| Formula | Space group | System | Functional | Remark | log₁₀ c_v for 50% P trapping at 100 °C (c_v in vacancies per host atom) | log₁₀ c_v for 50% P trapping at 400 °C (c_v in vacancies per host atom) | log₁₀ c_v for 50% P trapping at 800 °C (c_v in vacancies per host atom) |
|---|---|---|---|---|---|---|---|
| tungsten carbide (WC) | P-6m2 | P bound to the W vacancy | r²SCAN+rVV10 on rescaled r²SCAN geometries | not checked against measurements; the small cell strains the interstitial, raising its energy | -94.9 | -52.9 | -33.4 |